Crystal; Space group; Theory; Result
Cu4MnSi2S7; C2; r²SCAN; "nearest-neighbour Si–S distance 2.11 angstrom; nearest-neighbour Cu–S distance 2.28 angstrom; nearest-neighbour Mn–S distance 2.41 angstrom"
Nb2W; I4/mmm, tetragonal; r²SCAN; nearest-neighbour Nb–W distance 2.79 angstrom
Sr2CmMoO6; P2_1/c, monoclinic; r²SCAN+U; "nearest-neighbour Mo–O distance 1.92 angstrom; nearest-neighbour distance d(Cm–O) 2.30 angstrom; nearest-neighbour Sr–O distance 2.52 angstrom"
Sr2Pt4AuAs3; P-4m2, tetragonal; r²SCAN; "nearest-neighbour Pt–As distance 2.41 angstrom; nearest-neighbour Pt–Au distance 2.64 angstrom; nearest-neighbour Sr–Au distance 3.33 angstrom"
BaIr2PdGa4; R-3m, rhombohedral; r²SCAN; "nearest-neighbour Ir–Ga distance 2.56 angstrom; nearest-neighbour Pd–Ga distance 2.58 angstrom; nearest-neighbour Ba–Ga distance 3.33 angstrom"
Ca3PuTe4; P4/mmm, tetragonal; r²SCAN+rVV10; "nearest-neighbour Ca–Te distance 3.16 angstrom; nearest-neighbour Pu–Te distance 3.17 angstrom"
CoIn3; Pnma, orthorhombic; r²SCAN; nearest-neighbour Co–In distance 2.67 angstrom
MgMn2Pd3; P2/m, monoclinic; r²SCAN; "nearest-neighbour Mg–Pd distance 2.71 angstrom; nearest-neighbour Mn–Pd distance 2.71 angstrom"
KCeBr3; C2/m; r²SCAN+U; "nearest-neighbour Ce–Br distance 3.00 angstrom; nearest-neighbour K–Br distance 3.28 angstrom"
K2BaFeO4; I-4, tetragonal; r²SCAN+U; "nearest-neighbour Fe–O distance 1.80 angstrom; nearest-neighbour Ba–O distance 2.56 angstrom; nearest-neighbour K–O distance 2.61 angstrom"
Cu3PuSe3; R-3; r²SCAN; "nearest-neighbour Cu–Se distance 2.42 angstrom; nearest-neighbour Pu–Se distance 2.92 angstrom"
Rb2SnTe2Se; P-1, triclinic; r²SCAN+rVV10; "nearest-neighbour Sn–Se distance 2.61 angstrom; nearest-neighbour Sn–Te distance 2.68 angstrom; nearest-neighbour Rb–Te distance 3.59 angstrom"